Computed values

At the rev-vdW-DF2 level, a 2D slab of GeSb$_2$SeTe$_3$ [R3m] (number of layers: 1) shows an average nearest-neighbor distance of 2.924 Å, a distance between the outermost atomic planes of 10.88 Å and a cell parameter a of 4.178 Å.
According to HSE06@PBE, a (001)-oriented HfZrO$_4$ surface [P2$_1$] (film 15.9 angstroms in thickness) has an electron affinity of 1.3 eV.